PtCu2Ni3 (C2/m); r²SCAN; volume 12 Å³/atom